P solute atom at the [001] symmetric tilt Σ5 (310) grain boundary in face-centred cubic Ir, most stable interstitial site, solute coverage of 1 atom per 0.94 nm² by r2SCAN (remark: this method missed its lab check) → segregation energy ΔE_seg from a bulk Ir substitutional site (negative if bound) -2.36 eV
Cl at the coincidence interface of Ir(111) with N-terminated TiN(111), most stable interstitial site, one solute atom per 1.02 nm², matched at 16:13 surface cells, rotated by 13.9°, TiN strained by 0.8% and 0.8% by r2SCAN (remark: not checked against measurements; an idealized interface, with no sites tried inside the TiN) → segregation energy ΔE_seg from a bulk Ir substitutional site (negative if bound) -3.11 eV